First-principles data

Formula  Case  Functional  Remark  Thermodynamic charge-state transition energy (-3/-4) measured from the valence band top of 4H-SiC [eV]
Si vacancy near the interface of SiO2 on the (1-100) face of 4H-SiC  on the 4H-SiC side, 1.9 Å from interface 1, site with 4 C nearest neighbors  HISS  one site in one model; one charge is only metastable; the same calculation in HSE06 missed its lab check  4.17